Relaxed structures from a DFT study of cyclo[C(C)CHCHCHCH] adsorbed on Si-terminated HfSi(210) (axes b < c < a)

They can include metastable forms and reference structures, such as a clean host or a free molecule. Learned potentials proposed many of the starting structures, and made any amorphous part.

A slab (C6H4Hf24Si24), relaxed in rev-vdW-DF2 with the first 20 atoms held:
58
Lattice="11.48 0 0 -4.7718 9.3161 0 0 0 22.5" pbc="T T F"
Si 0.788 1.233 6
Si 4.815 4.577 6
Si -1.598 5.891 6
Si 2.429 9.235 6
Hf 9.566 1.217 6.156
Hf 3.223 2.393 6.156
Hf 7.18 5.875 6.156
Hf 0.837 7.051 6.156
Hf 6.514 2.595 6.669
Hf 0.172 3.771 6.669
Hf 4.129 7.253 6.669
Hf -2.214 8.428 6.669
Si 4.923 0.411 6.825
Si 8.95 3.754 6.825
Si 2.537 5.069 6.825
Si 6.564 8.412 6.825
Si 2.329 3.303 8.543
Si 7.395 4.618 8.543
Si -0.057 7.961 8.543
Si 5.009 9.276 8.543
Hf 4.691 4.619 8.734
Hf -1.638 5.762 8.735
Hf 0.733 1.113 8.762
Hf 2.308 9.259 8.758
Hf 4.036 1.35 9.235
Hf 9.185 2.47 9.249
Hf 1.648 5.996 9.22
Hf 6.797 7.14 9.242
Si 6.457 2.527 9.345
Si 0.073 3.753 9.348
Si -2.306 8.428 9.337
Si 4.087 7.16 9.451
Hf 2.213 3.34 11.167
Si 4.934 3.33 11.248
Si -2.47 6.783 11.235
Hf -0.115 8.036 11.163
Hf 4.971 9.208 11.194
Hf 7.368 4.559 11.284
Si 2.562 8.002 11.337
Si -0.157 2.084 11.362
Hf 1.653 0.163 11.606
Hf 6.75 1.256 11.609
Hf -0.824 4.741 11.615
Si 1.503 5.865 11.979
Si 6.788 7.366 12.033
Si 4.028 1.234 12.063
Si 9.039 2.537 12.075
Hf 4.287 5.897 12.092
C 6.607 5.729 12.951
C 5.61 5.786 13.978
H 5.022 3.616 14.131
C 4.729 4.658 14.223
C 4.808 6.979 14.228
H 5.186 8 14.245
C 3.448 5.147 14.51
C 3.487 6.574 14.504
H 2.56 4.545 14.696
H 2.643 7.228 14.711

A slab (C6H4Hf24Si24), relaxed in rev-vdW-DF2 with the first 20 atoms held:
58
Lattice="11.48 0 0 -4.7718 9.3161 0 0 0 22.5" pbc="T T F"
Si 0.788 1.233 6
Si 4.815 4.577 6
Si -1.598 5.891 6
Si 2.429 9.235 6
Hf 9.566 1.217 6.156
Hf 3.223 2.393 6.156
Hf 7.18 5.875 6.156
Hf 0.837 7.051 6.156
Hf 6.514 2.595 6.669
Hf 0.172 3.771 6.669
Hf 4.129 7.253 6.669
Hf -2.214 8.428 6.669
Si 4.923 0.411 6.825
Si 8.95 3.754 6.825
Si 2.537 5.069 6.825
Si 6.564 8.412 6.825
Si 2.329 3.303 8.543
Si 7.395 4.618 8.543
Si -0.057 7.961 8.543
Si 5.009 9.276 8.543
Hf 0.742 1.11 8.742
Hf 4.686 4.626 8.731
Hf -1.654 5.783 8.765
Hf 2.3 9.268 8.754
Hf 4.032 1.346 9.233
Hf 9.196 2.485 9.242
Hf 1.632 6.013 9.242
Hf 6.795 7.147 9.223
Si 6.462 2.526 9.338
Si 0.082 3.768 9.342
Si 4.056 7.183 9.351
Si -2.316 8.454 9.447
Si 5.028 3.344 11.228
Hf 7.423 4.53 11.169
Hf -0.131 7.973 11.19
Hf 4.976 9.166 11.17
Si -0.151 2.06 11.252
Hf 2.264 3.313 11.28
Si -2.515 6.721 11.34
Si 2.569 7.971 11.363
Hf 6.843 1.25 11.601
Hf -0.774 4.745 11.615
Hf 4.338 5.877 11.607
Si 4.209 1.203 12.034
Si 6.612 7.111 11.976
Hf 1.551 0.036 12.098
Si 9.097 2.55 12.07
Si 1.605 5.854 12.071
C 2.777 2.016 12.949
C 2.241 1.176 13.978
H 0.134 1.964 14.131
C 0.811 1.119 14.225
H -0.981 8.856 14.239
C -2.03 9.144 14.229
C -3.13 8.309 14.504
C -4.312 9.109 14.511
H -3.091 7.241 14.707
H 6.162 8.739 14.7

A slab (C6H4Hf24Si24), relaxed in rev-vdW-DF2 with the first 20 atoms held:
58
Lattice="11.48 0 0 -4.7718 9.3161 0 0 0 22.5" pbc="T T F"
Si 0.788 1.233 6
Si 4.815 4.577 6
Si -1.598 5.891 6
Si 2.429 9.235 6
Hf 9.566 1.217 6.156
Hf 3.223 2.393 6.156
Hf 7.18 5.875 6.156
Hf 0.837 7.051 6.156
Hf 6.514 2.595 6.669
Hf 0.172 3.771 6.669
Hf 4.129 7.253 6.669
Hf -2.214 8.428 6.669
Si 4.923 0.411 6.825
Si 8.95 3.754 6.825
Si 2.537 5.069 6.825
Si 6.564 8.412 6.825
Si 2.329 3.303 8.543
Si 7.395 4.618 8.543
Si -0.057 7.961 8.543
Si 5.009 9.276 8.543
Hf 4.684 4.631 8.729
Hf 0.745 1.113 8.755
Hf -1.648 5.778 8.76
Hf 2.311 9.259 8.757
Hf 4.028 1.333 9.237
Hf 1.643 6.014 9.213
Si 6.464 2.518 9.332
Hf 9.189 2.494 9.254
Si 0.08 3.774 9.336
Hf 6.787 7.142 9.258
Si 4.078 7.172 9.426
Si -2.32 8.43 9.394
Si 5.045 3.306 11.143
Hf 2.264 3.345 11.239
Hf 7.428 4.556 11.179
Hf -0.118 7.994 11.157
Hf 5.007 9.199 11.198
Si -0.173 2.105 11.256
Si -2.518 6.769 11.373
Si 2.607 7.99 11.364
Hf 6.83 1.257 11.613
Hf -0.775 4.767 11.618
Hf 1.657 0.202 11.78
Hf 4.319 5.81 11.813
Si 1.568 5.929 11.978
Si 4.19 1.175 12.102
Si 9.072 2.577 12.082
Si 6.648 7.207 12.086
C 2.611 1.804 12.947
C 2.663 3.064 13.661
H 4.851 3.602 13.749
C 3.823 3.965 13.798
C 1.584 3.742 14.331
H 0.578 3.334 14.433
C 3.426 5.097 14.553
C 2.052 4.95 14.869
H 4.097 5.859 14.953
H 1.45 5.671 15.42

A slab (C6H4Hf24Si24), relaxed in rev-vdW-DF2 with the first 20 atoms held:
58
Lattice="11.48 0 0 -4.7718 9.3161 0 0 0 22.5" pbc="T T F"
Si 0.788 1.233 6
Si 4.815 4.577 6
Si -1.598 5.891 6
Si 2.429 9.235 6
Hf 9.566 1.217 6.156
Hf 3.223 2.393 6.156
Hf 7.18 5.875 6.156
Hf 0.837 7.051 6.156
Hf 6.514 2.595 6.669
Hf 0.172 3.771 6.669
Hf 4.129 7.253 6.669
Hf -2.214 8.428 6.669
Si 4.923 0.411 6.825
Si 8.95 3.754 6.825
Si 2.537 5.069 6.825
Si 6.564 8.412 6.825
Si 2.329 3.303 8.543
Si 7.395 4.618 8.543
Si -0.057 7.961 8.543
Si 5.009 9.276 8.543
Hf 0.743 1.108 8.734
Hf 4.681 4.616 8.748
Hf -1.638 5.766 8.756
Hf 2.307 9.255 8.773
Hf 4.04 1.344 9.215
Hf 1.64 5.99 9.232
Hf 6.796 7.141 9.231
Si 6.461 2.528 9.347
Hf 9.179 2.485 9.26
Si 0.071 3.757 9.345
Si -2.31 8.428 9.33
Si 4.088 7.159 9.472
Hf 2.249 3.401 11.245
Hf 7.425 4.538 11.185
Hf -0.141 8.076 11.173
Hf 5.011 9.213 11.191
Si -0.143 2.087 11.315
Si 4.991 3.336 11.264
Si -2.498 6.772 11.322
Si 2.612 8.024 11.36
Hf 1.626 0.116 11.611
Hf 6.756 1.264 11.617
Hf -0.841 4.738 11.606
Si 1.421 6.039 12.004
Si 6.729 7.265 11.989
Si 4.019 1.242 12.053
Si 9.051 2.532 12.093
Hf 4.386 5.902 12.152
C 2.376 4.733 12.945
C 3.224 5.189 14.021
H 4.687 3.483 14.138
C 4.502 4.547 14.253
C 3.432 6.597 14.296
H 2.659 7.362 14.254
C 5.448 5.537 14.578
C 4.792 6.801 14.605
H 6.505 5.369 14.772
H 5.261 7.753 14.842

A slab (C6H4Hf24Si24), relaxed in rev-vdW-DF2 with the first 20 atoms held:
58
Lattice="11.48 0 0 -4.7718 9.3161 0 0 0 22.5" pbc="T T F"
Si 0.788 1.233 6
Si 4.815 4.577 6
Si -1.598 5.891 6
Si 2.429 9.235 6
Hf 9.566 1.217 6.156
Hf 3.223 2.393 6.156
Hf 7.18 5.875 6.156
Hf 0.837 7.051 6.156
Hf 6.514 2.595 6.669
Hf 0.172 3.771 6.669
Hf 4.129 7.253 6.669
Hf -2.214 8.428 6.669
Si 4.923 0.411 6.825
Si 8.95 3.754 6.825
Si 2.537 5.069 6.825
Si 6.564 8.412 6.825
Si 2.329 3.303 8.543
Si 7.395 4.618 8.543
Si -0.057 7.961 8.543
Si 5.009 9.276 8.543
Hf 4.694 4.621 8.743
Hf 0.74 1.112 8.754
Hf -1.658 5.766 8.758
Hf 2.301 9.273 8.771
Hf 4.036 1.342 9.233
Hf 9.19 2.49 9.23
Hf 1.651 6.007 9.246
Hf 6.803 7.149 9.206
Si -2.305 8.433 9.336
Si 6.46 2.523 9.383
Si 0.085 3.79 9.38
Si 4.078 7.18 9.361
Hf 2.273 3.359 11.178
Hf -0.125 8.031 11.186
Hf 5.029 9.146 11.165
Si -0.053 2.071 11.288
Si 4.951 3.323 11.263
Hf 7.418 4.516 11.277
Si -2.53 6.794 11.255
Si 2.589 7.982 11.386
Hf 1.616 0.086 11.628
Hf 6.724 1.249 11.732
Hf 4.384 5.891 11.656
Hf -0.891 4.716 11.772
Si 9.198 2.326 11.952
Si 6.687 7.232 11.985
Si 3.979 1.22 12.051
Si 1.605 5.86 12.07
C 8.988 3.917 12.986
C 7.725 3.714 13.667
C 7.027 2.419 13.888
H 7.618 1.516 14.129
C 6.843 4.713 14.187
H 7.099 5.765 14.278
C 5.827 2.707 14.606
C 5.697 4.088 14.745
H 5.136 1.959 14.993
H 4.872 4.606 15.234
